Calculated properties

An O atom (neighbours Zn at 1.95 Å (which has 4 O), Zn at 1.97 Å (4 O), In at 2.21 Å (4 O), In at 2.49 Å (5 O); 3.15 Å from the defect) at an O vacancy (charge +1; the missing O was bonded to 1 In and 2 Zn; nearest metals Zn at 1.7 Å, In at 1.9 Å, Zn at 2.3 Å, In at 3.3 Å and Zn at 3.3 Å) in InGaZnO₄ quenched into the amorphous state at 270 K ps⁻¹ was studied in LAK on r2SCAN geometries (remark: a learned potential made the glass; it may ionize in a larger cell; this form is never the stable one in HSE06), where its atomic s spin population ρs in the PAW sphere equals 0.009 electrons and its p contribution to the atom's net spin in its projector augmented-wave (PAW) sphere equals 0.083 electrons.